DFT (PBEsol) gives Mn4SSeTe2 in R3m, #160 an electronic DOS in a window of about ±0.2 eV centered on the Fermi energy of 0.604 states/eV per atom, a spin polarisation in the vicinity of the Fermi level of -47.23 % and a maximum local spin moment of 4.112 μB.
r2SCAN meta-GGA gives ordered GaP0.5Sb0.5 in R3m, #160 an a of 4.101 Å, a c-axis lattice parameter of 40.22 Å, a volumetric mass density of 4.968 g/cm³, an average nearest-neighbour interatomic distance of 2.453 Å, a shortest Sb–neighbor distance in the first coordination shell of 2.570 Å and a longest center-to-vertex distance in the Sb coordination polyhedron of 2.655 Å.
HSE06 hybrid DFT predicts that In5Al2As7 in R3m, #160 (on the lattice of In5Al2P7) has a theoretical bandgap energy of 1.49 eV.
DFT (PBEsol) predicts that NiPbO3 in R3c (remark: doubtful: the cells may be in different spin or electronic states, so their differences needn't come from the stated change) has an electronic DOS in a window of about ±0.2 eV centered on the Fermi energy of 0.440 states/eV per atom.
r2SCAN meta-GGA predicts that BaMnGa2Ge in P4/mmm, #123 has a lowest optical phonon frequency at Γ (imaginary shown as negative) of 102.5 1/cm.
r2SCAN meta-GGA predicts that ordered Hf0.5Zr0.5Mo2 in F-43m, #216 (on the lattice of HfZrCo4) has an electronic DOS in a window of about ±0.2 eV centered on the Fermi energy of 0.525 states/eV per atom.
HSE06 hybrid DFT predicts that Cs2GeF2Cl4 in I4/mmm, #139 (+2% biaxial strain in the (001) plane) has a theoretical bandgap energy of 4.69 eV.
HSE06 hybrid DFT gives BaSr3Ag4Sb4 in C2/m (remark: doubtful) an effective mass of electrons of 0.26 m_e.
r2SCAN+SOC predicts that Zn3HgS3Se in Amm2, #38 has an average volume per atom of 21.8 Å^3/atom.
PET-OMat-S (machine-learned potential) gives La2Ag3Ga in Cm an average volume per atom of 24.3 Å^3/atom.
r2SCAN meta-GGA gives Sr2CdO3 in Imm2, #44 (+1.6% biaxial strain in the (001) plane) a strain energy Es of 4.689 meV per atom and a mean in-plane normal stress in the tension-positive convention of 2.926 GPa.
DFT (PBEsol) gives ZnHfN2 in R-3m, #166 a static dielectric constant κ of 68.5.
r2SCAN meta-GGA predicts that ScSnTe in P4/nmm, #129 (-0.5% biaxial strain in the (001) plane) has an electronic DOS in a window of about ±0.2 eV centered on the Fermi energy of 0.441 states/eV per atom, a strain energy Es of 0.597 meV per atom and a mean in-plane normal stress in the tension-positive convention of -0.832 GPa.
r2SCAN+SOC predicts that Nb5Mo3 in P4/mmm, #123 (at 1.5 GPa) has a theoretical bandgap energy of 0.00 eV.
PET-OMat-S (machine-learned potential) gives Ca2La4PdPt5 in I4/mmm, #139 a formation energy from the elements of -0.99 eV/atom.
HSE06 hybrid DFT predicts that ZrTiNbGa in Cmm2, #35 has an average volume per atom of 18.2 Å^3/atom.
PET-MAD-S 1.6 (machine-learned potential) gives Heusler Fe2GaV (-0.75% biaxial strain in the (001) plane) a lowest optical phonon frequency at Γ (imaginary shown as negative) of 235.2 1/cm.
DFT-LDA predicts that Sc6Pd3LiAg2 in Immm, #71 (remark: doubtful: it includes the strain energy of another functional's geometry) has a formation energy from the elements of -0.55 eV/atom.
r2SCAN meta-GGA gives FeSi-type PtAl (+1.6% biaxial strain in the (111) plane) a lowest optical phonon frequency at Γ (imaginary shown as negative) of 92.20 1/cm.
DFT (PBEsol) predicts that Pb2Sn2SeTe3 in R3m (+0.5% biaxial strain in the (0001) plane) has an average volume per atom of 31.1 Å^3/atom.
DFT-LDA predicts that Nb2CrCu in Fm-3m, #225 (remark: doubtful) has a mean magnitude of the group velocity on the Fermi surface of 3.485 10⁵ m/s.
r2SCAN meta-GGA predicts that GaScAl2N4 in Cm, #8 has a hole effective mass mh* harmonically averaged over directions of 0.667 m_e, a largest normal-mode wavenumber at the simulation cell's Brillouin-zone center of 734.2 1/cm and a formation energy referenced to the C2/m phases of GaAl3N4 and GaSc3N4 of 51.14 meV per atom.
OFR2 gives MgTiRuIr in F-43m (+2% biaxial strain in the (111) plane, other dimensions held) an electronic DOS in a window of about ±0.2 eV centered on the Fermi energy of 0.710 states/eV per atom, a mean magnitude of the group velocity on the Fermi surface of 4.391 10⁵ m/s, a strain energy Es of 14.82 meV per atom and a mean in-plane normal stress in the tension-positive convention of 8.338 GPa.
LMBJ gives Rb2K2Na4Se3S in I4mm, #107 an effective mass of electrons of 0.39 m_e.